| crystal | symmetry | functional | remark | total magnetic moment per atom [μB/atom] |
|---|---|---|---|---|
| Ti5ON4 | Immm | DFT (r2SCAN) | - | 0.00 |
| Cs3LaCu2Te4 | C2/m | r2SCAN+rVV10 | - | 0.00 |
| VRh | Cmmm | DFT (r2SCAN) | the magnetic order is undecided | 0.00 |
| GeC4 | I41/a | DFT (r2SCAN) | - | 0.00 |
| SrTl4 | I4/mmm | DFT (r2SCAN) | - | 0.00 |
| NaBi(TeO3)2 | R3 | DFT (r2SCAN) | - | 0.00 |
| KB6 | Pm-3m | DFT (r2SCAN) | - | 0.00 |
| CaAl3B | I4mm | DFT (r2SCAN) | - | 0.00 |